First-principles data

According to DFT-r2SCAN, a regular Ga-O bond near the interface of Al2O3 on In0.5Ga0.5As(110) (0.0 Å into the amorphous Al2O3 from interface 1, the upper (110) face of In0.5Ga0.5As against Al2O3, total charge 0, reaction: Ga-O + H2 → Ga-H + H-O) (remark: one path at one site in one model; not checked against measurements) has an activation energy of the forward reaction of 0.60 eV, a barrier height for the reverse reaction of 0.27 eV and a reaction energy of 0.34 eV.
According to r²SCAN ΔSCF on r²SCAN+rVV10 geometries, a surface O atom (bonded to Si, and to Si of the adsorbate; 0.4 Å below the adsorbate-free surface's top heavy atom) beside the adsorbed product of the step O-SiHMe(OEt)* + H2O → O-SiHMe(OH)* + EtOH (earlier: SiHMe(OEt)2 binds at O-H and loses OEt as EtOH) on amorphous SiO2 with 4.1 OH per nm² (coverage 0.69 per nm²) (remark: its lab check passed, but had no case like this; one small patch, and a learned potential made the glass; the surface is metastable, as it has a lower form; the product may have lower forms) has an O 1s core-level binding energy (CLBE, from the surface's pre-adsorption vacuum level, aligned to one measured peak) of 537.95 eV, an O 1s core-level shift with respect to the substrate line of -0.25 eV, an initial-state term of ΔEB(O 1s) relative to the substrate line of -0.35 eV and a final-state component of the O 1s CLS (referenced to the substrate line) of 0.10 eV.
At the DFT-r2SCAN level, a Ga atom (bonded to 4 O; 3.53 Å from the defect) at interstitial H (charge -1; as H on metal; nearest metals In at 1.9 Å, In at 2.0 Å, In at 2.7 Å, In at 2.9 Å and In at 3.5 Å) in In-Ga-Zn oxide (amorphous, 4:1:1 metal atomic ratio) (remark: not checked against measurements; a learned potential made the glass; usually not the lowest form at this charge; without the cell's charged background, about 0.2 eV higher per unit of positive charge; with the core hole its sign may differ) shows a Ga 1s binding energy shift without final-state effects, relative to the Ga average in the defect-free film of -0.05 eV and an initial-state ΔBE(Ga 1s) vs. the same atom without the defect of -0.18 eV.
According to r²SCAN+rVV10, a short-circuit capacitor model of (001) ZrO2 in the monoclinic P21/c structure, contacted on both sides by RuO2(100) with O termination (8 cation planes thick, clamped to the polar phase's lattice, twofold axis a along the polar phase's long axis, rutile RuO2 strained to fit the film, abrupt single-domain model) (remark: not checked against measurements; an electrode reconstructed) has a normal component of the zero-field polarization for the geometry of the film's central layers, measured from centrosymmetric cubic fluorite of 0.0 μC/cm2, an electric displacement field (D) at the film midplane of 0.0 μC/cm2 and an out-of-plane strain ε33 at the film's midplane (reference: bulk at the same in-plane lattice) of 0.4 %.
According to rev-vdW-DF2, an ordered monolayer of the amine C6H7N (R-NH2 → RNH2*, R = phenyl) on bare Cu(110) (3.72 molecules per nm², 1 per cell) (remark: this kind of calculation missed its lab check) has a height of the monolayer's topmost atom above that of the uncoated surface, excluding hydrogen atoms of 5.2 Å.
According to ωB97M-V/SMD//B3LYP-D4, the splitting of the Si–Si linkage in SiH(SiH3)(OH)-SiH3 (a molecular model of silicon) by the combined action of HF and H3O⁺ in water (microsolvated by 3 additional H2O, c(preassociated etchant) = 1 mol/L, associative path) (remark: this method missed its lab check) has a relative electronic energy of the pre-reactive complex (separated reactants set to zero) of -38.4 kJ/mol, an Eel(TS1) − Eel(separated reactants) for Si–F bond formation with H transfer of 12.2 kJ/mol, an electronic energy of the first intermediate (adduct) relative to the separated reactants of -6.4 kJ/mol, an electronic energy of the second transition state (hydrogen transfer) with respect to the isolated reactants of -6.6 kJ/mol, an electronic energy ΔE of intermediate 2 (adduct) referenced to the free reactants of -47.6 kJ/mol and an electronic energy of the third transition state relative to the separated reactants (Si-Si breaks and 2 H transfers) of 39.8 kJ/mol.
At the r²SCAN ΔSCF on r²SCAN+rVV10 geometries level, a surface Ir atom (bonded to 9 Ir, and to O of the adsorbate; 0.1 Å above the adsorbate-free surface's top heavy atom; one of 3 alike) beside the adsorbed product of the step OMe* → O* + CH3* (earlier: OMe is adsorbed alone) on pristine iridium (111) substrate (0.98 nm⁻² coverage) (remark: the product may have lower forms) shows an EB(Ir 4f7/2) (EF = 0, calibrated to one experimental line) of 60.58 eV, an Ir 4f7/2 core-level shift with respect to the substrate line of -0.23 eV, an initial-state term of ΔEB(Ir 4f7/2) relative to the substrate line of -0.25 eV and a final-state component of the Ir 4f7/2 CLS (referenced to the substrate line) of 0.02 eV.
According to RPBE on rescaled r²SCAN geometries, an excess chlorine atom in a-Ta50C25N25 (in one cell, at the highest saddle of the easiest endless path, with nearby atoms Ta 2.44, Ta 2.48, C 2.49, Ta 2.51, Ta 2.62, N 2.70, C 2.76, N 2.77, C 2.79, Ta 2.83, Ta 3.00 Å away, without zero-point energy) (remark: not checked against measurements; a site's energy may be too low, if the glass itself settled; a most stable site has a host atom moved to another place, and a lower one may have been missed; for H in metallic glasses such barriers are mostly above the measured ones; a learned potential made the glass) has a diffusion barrier of 5.06 eV.